formula; space group; system; theory; remark; result
wurtzite GaN; No. 186; N vacancy next to substitutional P on the N site, charge +1, atom: Ga with 2 N at 1.95 to 1.96 Å and 1 P at 2.22 Å, 1.7 Å from the defect; HSE06 ΔSCF on r2SCAN geometries; such values missed their lab check, which had only other elements; core-level Ga 2p binding-energy shift (relative to the perfect crystal) 0.39 eV
InGaZnO₄ (amorphous, quench rate = 270 K/ps); -; "Ga atom (with a share of the trapped electrons; neighbours O at 1.86, 1.86 and 1.88 Å; nearest metal Zn at 2.45 Å; 1.96 Å from the defect) at an O vacancy (charge 0; the missing O was bonded to 1 In, 1 Ga and 1 Zn; nearest metals Zn at 1.3 Å, Ga at 2.0 Å, In at 2.4 Å, Ga at 3.2 Å and Ga at 3.5 Å)"; LAK ΔSCF on r2SCAN geometries; "not checked against measurements; a learned potential made the glass"; core-level Ga 2p binding-energy shift (relative to its element's mean in the defect-free film) -0.42 eV
SiO₂/GaN structure with polar interfaces; -; "Ga atom (bonded to 3 N at 1.97 to 2.10 Å and 1 Ga at 2.67 Å; 1.8 Å from the defect's centre; 5.8 Å into the GaN from the interface at the Ga face (0001) of GaN) at an N vacancy (charge -1; 5.9 Å into the GaN from the interface at the N face (000-1) of GaN) in a stack"; PBEsol ΔSCF on HSE06 geometries; "atoms' shifts narrowly missed their lab check; one small model of the interface"; "core-level Ga 2p binding-energy shift (relative to the mean line inside the GaN without the defect) -0.72 eV; initial-state part of the Ga 2p shift (relative to the mean line inside the GaN without the defect) -0.24 eV; final-state (screening) part of the Ga 2p shift (relative to the mean line inside the GaN without the defect) -0.48 eV"
a-In–Ga–Zn–O with cation ratio In:Ga:Zn = 1:3:6; -; "Ga atom (neighbours O at 1.82, 1.89, 1.92, 2.03 and 2.05 Å; nearest metal Zn at 2.86 Å), quenched sample no. 4, free of defects"; r2SCAN ΔSCF; "not checked against measurements; a learned potential made the glass"; core-level Ga 2p binding-energy shift (relative to its element's mean in the defect-free film) -0.25 eV
zinc-blende GaAs; No. 216; As vacancy next to substitutional B on the Ga site, charge +1, atom: Ga with 3 As at 2.50 to 2.62 Å and 1 Ga at 2.90 Å, 2.0 Å from the defect; PBEsol ΔSCF on r2SCAN geometries; "such values missed their lab check, which had only other elements; one k-point can split like atoms by about 0.3 eV"; core-level Ga 2p binding-energy shift (relative to the perfect crystal) -0.02 eV
non-crystalline Ga₂O₃; -; "Ga atom (neighbours O at 1.89, 1.96, 2.04 and 2.07 Å; H at 1.52 Å; nearest metal Ga at 2.86 Å; 1.52 Å from the defect) at interstitial H (charge -1; as H on metal; nearest metals Ga at 1.5 Å, Ga at 2.9 Å, Ga at 2.9 Å, Ga at 3.0 Å and Ga at 3.3 Å)"; LAK ΔSCF on r2SCAN geometries; "not checked against measurements; a learned potential made the glass; usually not the lowest form at this charge; without the cell's charged background, about 0.2 eV higher per unit of positive charge"; core-level Ga 2p binding-energy shift (relative to its element's mean in the defect-free film) -0.81 eV
a-In–Ga–Zn–O with cation ratio In:Ga:Zn = 1:3:2; -; metal atom (of those within 4 Å) whose 1s level changes most at interstitial H (charge +1); r2SCAN ΔSCF; "not checked against measurements; a learned potential made the glass; without the cell's charged background, about 0.2 eV higher per unit of positive charge"; "core-level Ga 2p binding-energy shift (relative to its element's mean in the defect-free film, mean over 8 sites where that is Ga) 0.37 eV; core-level Ga 2p binding-energy shift (relative to its element's mean in the defect-free film, lowest of 8 sites where that is Ga) -0.02 eV; core-level Ga 2p binding-energy shift (relative to its element's mean in the defect-free film, highest of 8 sites where that is Ga) 0.71 eV; core-level Zn 2p binding-energy shift (relative to its element's mean in the defect-free film, mean over 10 sites where that is Zn) 0.41 eV; core-level Zn 2p binding-energy shift (relative to its element's mean in the defect-free film, lowest of 10 sites where that is Zn) -0.06 eV; core-level Zn 2p binding-energy shift (relative to its element's mean in the defect-free film, highest of 10 sites where that is Zn) 0.88 eV"
a-In–Ga–Zn–O with cation ratio In:Ga:Zn = 2:2:1; -; "Ga atom (neighbours O at 1.80, 1.90, 1.90, 1.97 and 2.00 Å; nearest metal Ga at 2.87 Å; 2.33 Å from the defect) at interstitial H (charge +1; as a hydroxyl; nearest metals Ga at 2.3 Å, Ga at 2.5 Å, Ga at 2.5 Å, In at 2.6 Å and Zn at 3.0 Å)"; r2SCAN ΔSCF; "not checked against measurements; a learned potential made the glass; without the cell's charged background, about 0.2 eV higher per unit of positive charge"; core-level Ga 2p binding-energy shift (relative to its element's mean in the defect-free film) 0.16 eV
Al₂O₃/Al₀.₂₅Ga₀.₇₅N(0001); -; "Ga atom (bonded to 2 N at 2.00 to 2.01 Å and 1 Al at 2.77 Å; 2.3 Å from the defect's centre; 0.5 Å into the Al0.25Ga0.75N from the interface at the Ga face (0001) of Al0.25Ga0.75N) at an N vacancy (charge +1; 1.5 Å into the Al0.25Ga0.75N from the interface at the Ga face (0001) of Al0.25Ga0.75N) in a stack"; HSE06 ΔSCF; "atoms' shifts narrowly missed their lab check; one small model of the interface; the glass has partly ordered; includes a wider rearrangement of the stack; atoms move off their sites"; core-level Ga 2p binding-energy shift (relative to the mean line inside the Al0.25Ga0.75N without the defect) 0.18 eV
a-In–Ga–Zn–O with cation ratio In:Ga:Zn = 5:1:3; -; "Ga atom (neighbours O at 1.80, 1.88, 1.88 and 1.92 Å; nearest metal In at 2.91 Å), quenched sample no. 1, free of defects"; LAK ΔSCF on r2SCAN geometries; "not checked against measurements; a learned potential made the glass"; core-level Ga 2p binding-energy shift (relative to its element's mean in the defect-free film) 0.17 eV
amorphous Al₂O₃ on an amorphous In₃GaZn₂O₈ substrate; -; "Ga atom (bonded to 5 O at 1.88 to 2.06 Å; 4.1 Å into the amorphous In3GaZn2O8 from the interface) in a stack"; HSE06 ΔSCF; "atoms' shifts narrowly missed their lab check; one small model of the interface"; core-level Ga 2p binding-energy shift (relative to the mean line inside the amorphous In3GaZn2O8) -0.10 eV
amorphous In-Ga-Zn oxide (In:Ga:Zn = 4:2:3); -; "Ga atom (neighbours O at 1.82, 1.83, 1.91 and 1.99 Å; nearest metal Zn at 2.89 Å; 2.32 Å from the defect) at an O vacancy (charge +2; the missing O was bonded to 2 In, 1 Ga and 1 Zn; nearest metals In at 2.0 Å, Zn at 2.3 Å, Ga at 2.3 Å, In at 2.7 Å and In at 3.4 Å)"; HSE06 ΔSCF on r2SCAN geometries; "not checked against measurements; a learned potential made the glass; the structure isn't a minimum in HSE06; without the cell's charged background, about 0.2 eV higher per unit of positive charge"; core-level Ga 2p binding-energy shift (relative to its element's mean in the defect-free film) 0.50 eV
zinc-blende GaP; -; P vacancy, charge +1, atom: Ga with 3 P at 2.31 Å, 2.7 Å from the defect; r2SCAN ΔSCF; such values missed their lab check, which had only other elements; "core-level Ga 2p binding-energy shift (relative to the perfect crystal) 0.68 eV; initial-state part of the Ga 2p shift (relative to the perfect crystal) 0.85 eV; final-state (screening) part of the Ga 2p shift (relative to the perfect crystal) -0.17 eV"
bixbyite In₂O₃; No. 206; In vacancy next to substitutional Ga on the In site, charge -3, on the In site with 6 O at 2.18 Å and the In site with 6 O at 2.13 to 2.23 Å, atom: Ga with 6 O at 1.87 to 2.21 Å, part of the defect; HSE06 ΔSCF on r2SCAN geometries; such values missed their lab check, which had only other elements; core-level Ga 2p binding-energy shift (relative to Ga on In's site at charge 0) -0.92 eV
Al₂O₃/GaN(0001); -; "Ga atom (bonded to 3 N at 1.87 Å; 2.2 Å from the defect's centre; 1.3 Å into the GaN from the interface at the Ga face (0001) of GaN) at an O vacancy (charge +2; 0.8 Å into the amorphous Al2O3 from the interface at the Ga face (0001) of GaN) in a stack"; r2SCAN ΔSCF on HSE06 geometries; "atoms' shifts narrowly missed their lab check; one small model of the interface; the glass has partly ordered; includes a wider rearrangement of the stack"; core-level Ga 2p binding-energy shift (relative to the same atom without the defect) 1.51 eV
amorphous In-Ga mixed oxide with a molar In-to-Ga ratio of 1:1; -; "Ga atom (neighbours O at 1.81, 1.82 and 1.86 Å; H at 1.58 Å; nearest metal Ga at 2.88 Å; 1.58 Å from the defect) at an O vacancy holding one H (charge -1; as H on metal; the missing O was bonded to 3 In and 1 Ga; nearest metals In at 2.0 Å, Ga at 2.1 Å, In at 2.2 Å, In at 2.4 Å and Ga at 3.2 Å)"; HSE06 ΔSCF on r2SCAN geometries; "not checked against measurements; a learned potential made the glass; it may ionize in a larger cell; metals trap two of the electrons, and in HSE06 such forms are almost never as stable as charge +1; without the cell's charged background, about 0.2 eV higher per unit of positive charge"; core-level Ga 2p binding-energy shift (relative to its element's mean in the defect-free film) -0.26 eV